[rev-vdW-DF2] rhombohedral graphite (carbon) [R-3m], -0.75% biaxial strain in the (0001) plane: lattice parameter along the a axis = 2.447 angstrom, unit-cell parameter c = 9.960 angstrom [experimental value: unstrained C (graphite β, rhombohedral, R-3m): a = 2.461, c = 10.061 Å (hexagonal axes)]
[PBE] CaCdBr4, atomically thin sheet: lattice parameter along the a axis = 4.169 angstrom, b lattice parameter = 7.198 angstrom, avg. NN distance rNN = 2.845 angstrom, vertical height h between the lowest and highest atoms = 3.183 angstrom, average distance between Ca and its 6 nearest neighbours = 2.917 angstrom
[r²SCAN] WSiC2 [P63mc], Ga_Si center, site fraction 1/8: lattice parameter along the a axis = 3.125 angstrom, unit-cell parameter c = 11.18 angstrom, mean distance between the dopant and its 4 nearest neighbours = 2.059 angstrom, change in average atomic volume = 1.367 %
[r²SCAN] pyrite-type OsS2 [Pa-3]: lattice parameter along the a axis = 5.644 angstrom, crystallographic density Dx = 9.395 g/cm^3, avg. NN distance rNN = 2.280 angstrom, minimum interatomic distance = 2.240 angstrom [experimental value: a = 5.63 Å (C2 (pyrite type), diffraction), density 9.47 g/cm³ (cubic)]
[PBEsol] hcp Co [P63/mmc], Fe substituting for Co, 1 in 36: lattice parameter along the a axis = 2.459 angstrom, unit-cell parameter c = 3.975 angstrom, mean distance between the dopant and its 12 nearest neighbours = 2.462 angstrom, change in average atomic volume = 0.239 %
[PBEsol] Co3Ru [P63/mmc], Pd_Ru center, site fraction 1/6: lattice parameter along the a axis = 5.028 angstrom, unit-cell parameter c = 4.010 angstrom, mean distance between the dopant and its 12 nearest neighbours = 2.526 angstrom, change in average atomic volume = 0.868 %
[PBEsol] W2Mo3 [C2/m]: lattice parameter along the a axis = 12.95 angstrom, b lattice parameter = 4.437 angstrom, unit-cell parameter c = 2.714 angstrom, crystallographic density Dx = 14.10 g/cm^3, avg. NN distance rNN = 2.714 angstrom, β (conventional cell) = 98.00 °
[PBE] Ag [Fm-3m]: lattice parameter along the a axis = 4.147 angstrom, crystallographic density Dx = 10.05 g/cm^3, avg. NN distance rNN = 2.932 angstrom, average distance between Ag and its 12 nearest neighbours = 2.932 angstrom [experimental value: a = 4.09 Å (fcc, 300 K, derived from recommended density), density 10.49 g/cm³ (cubic)]